We ran r2SCAN+rVV10 on the reaction Ga(C2H5)3(g) → Ga(C2H5)2* + C2H5* (dissociative adsorption; Ga(C2H5)2 goes to the Ge rest atom and C2H5 to the Ge adatom) at an adatom and the nearest rest atom (bare Ge and bare Ge) on clean Ge(111)-(2×2) with adatoms (cell cross-section 1.66 nm² parallel to the surface) (remark: not checked against measurements) and found that its precursor-state adsorption energy before reaction (negative = bound) is -1.17 eV and its reaction energy with the separated reactants as the zero of energy, to the product is -1.74 eV.
We ran rev-vdW-DF2//r2SCAN+rVV10 on the ligand transfer F* + Si(CH3)4 → CH3* + SiF(CH3)3, which hands CH3 to a top Zr atom (originally bonded to 6 F) on a-ZrF4 (simulation cell with a 1.39 nm² cross-section parallel to the surface) (remark: not checked against measurements; one site of one small amorphous model) and found that its adsorption energy of the unreacted molecule (negative = exothermic) is -0.38 eV, its energy change of reaction, separated reactants to products after desorption is 0.85 eV, its energy change from the separated reactants to the products as adsorbed, desorption not included is 0.07 eV and its product desorption energy is 0.78 eV.
We ran HSE06-D3(BJ)//r2SCAN+rVV10 with a CCSD(T) cluster correction on the etch step (*O)2Si(OH)2 + H2O(g) → (*O)Si(OH)3 + *OH (H2O breaking the Si-O back bond, with a neighbouring group of the surface as the proton's relay; once the site has reacted with 1 H2O) on hydroxylated (101) face of α-cristobalite (SiO2) bearing 4.9 Q³ silanols per nm² (computational cell spanning 1.63 nm² in the surface plane) (remark: not checked against measurements) and found that its adsorption energy of the pre-reaction complex (negative if exothermic) is -0.68 eV and its product energy minus the sum of the isolated reactant energies is -0.04 eV.
When the reaction O-Ta(NMe2)4* + H2O → O-Ta(NMe2)3(OH)* + HNMe2 (co-reactant's ligand exchange; following O-H* + Ta(NMe2)5 → O-Ta(NMe2)4* + HNMe2; the grafted Ta is bonded to one O of the surface) on α-Al2O3(0001) bearing 15.3 bridging OH per nm² (hydroxylated) (calculated in a cell of 1.37 square nanometers) is calculated with r2SCAN+rVV10 (remark: not checked against measurements), the energy of adsorption of the unreacted species (exothermic taken as negative) is -0.67 eV, the final-state energy with the by-product desorbed, referenced to the isolated reactants is -0.87 eV, the net energy change for adsorption plus surface reaction, starting from separated reactants and excluding product desorption is -1.35 eV and the desorption energy of the gas-phase product is 0.48 eV.
When the etch step (*Si)2(*SiH)SnH + HCl(g) → (*Si)(*SiH)SnHCl + *SiH (HCl breaking the Sn-Si back bond; Sn in place of the reacting Si atom) on hydrogen-passivated Si(100)-2×1 surface with one hydrogen atom on each dimer atom (computational cell spanning 1.18 nm² in the surface plane) is calculated with HSE06-D3(BJ)//r2SCAN+rVV10 (remark: not checked against measurements), the adsorption energy of the pre-reaction complex (negative if exothermic) is -0.23 eV and the product energy minus the sum of the isolated reactant energies is -0.04 eV.
We ran ωB97M-V//r2SCAN+rVV10 on the etch step CF3I(g) → CF2 (on 1 Ga) + F (on 1 Ga) + I (on 1 P) (CF3I breaking its C-I bond) on clean GaP(110) slab (simulation cell with a 1.25 nm² cross-section parallel to the surface) (remark: not checked against measurements) and found that its adsorption energy of the unreacted molecule (negative = exothermic) is -0.57 eV and its reaction energy with the separated reactants as the zero of energy is -0.41 eV.
We ran rev-vdW-DF2//r2SCAN+rVV10 on the ligand transfer F* + CH3COOH → CH3COO* + HF, which hands CH3COO to a top Li atom (originally bonded to 5 F) on LiF(100) (1.18 nm² cell) (remark: not checked against measurements) and found that its adsorption energy of the unreacted molecule (negative = exothermic) is -0.56 eV.
When the etch step H2O2(g) → H2O (near the surface, with no covalent bond to it) + O (on the site's neighbour Si and a further Ge), with the surface's Si-Ge parted (the first reaction of H2O2 near the Si-Si back bond of (*Ge)(*GeH)(*Si)SiH) on H-terminated Si0.5Ge0.5(100)-(2×1) with one H per dimer atom (near the site: one Si that starts bonded to Si at 2.36, Si at 2.36, Si at 2.39 and Ge at 2.41 Å, 1.22 nm² cell) is calculated with rev-vdW-DF2//r2SCAN+rVV10 (remark: not checked against measurements; one random arrangement of the alloy), the adsorption energy of the pre-reaction complex (negative if exothermic) is -0.28 eV and the product energy minus the sum of the isolated reactant energies is -3.94 eV.